RbBa(CO3)2 (space group #15)
functional: r2SCAN
volume: 17.4 A^3/atom

Rb2CrTiS4 (space group #70)
functional: r2SCAN+rVV10
occupied S 3p band centre relative to the VBM: -3.25 eV

BaIrGeBi (space group #129)
functional: r2SCAN+rVV10
main component V_zz of the EFG tensor at Ba: -8.55 ×10²¹ V/m²
EFG asymmetry parameter η at the Ba site: 0.00
magnitude of e²qQ/h at the Ba site: 48.8 MHz
maximum barium nuclear quadrupole resonance (NQR) frequency: 24.4 MHz
main component V_zz of the EFG tensor at Ge: -2.75 ×10²¹ V/m²
EFG asymmetry parameter η at the Ge site: 0.00

Ba2ZnSb2 (space group #72)
functional: r2SCAN+rVV10
average Bader charge of Ba: 1.30 e
average Bader charge of Zn: 0.17 e
average Bader charge of Sb: -1.39 e